Calculated properties

cubic SnTe (110)/cubic Si (110) junction by r2SCAN+rVV10 → work of separation W_sep 1.33 J m⁻², minimum interfacial distance 2.57 Å, dipole potential step across the interface -0.553 eV